## rhombohedral PbSnBi2 (R3m)
DFT-LDA results
mean density of states in a window of roughly ±0.2 eV centred on E_F: 0.354 states/eV per atom
average band velocity magnitude at E_F: 3.476 10⁵ m/s

## hexagonal Co6AgNi (P-6m2)
PET-OMat-S (machine-learned potential) results
C44: 68.24 GPa
Poisson's ratio (Voigt–Reuss–Hill average): 0.311
longitudinal wave velocity of the polycrystalline aggregate: 5.391 km/s
transverse wave speed c_T in a polycrystalline solid: 2.822 km/s
Θ_D (elastic): 413.7 K